DFT results

Within rev-vdW-DF2, atomic H adsorbed on Ir(111) precovered with 1.2 (MeCp) per nm² (1.61 nm² surface supercell) is found to have a d$_{min}$(H–Ir), adsorbate H to surface Ir of 1.60 Å.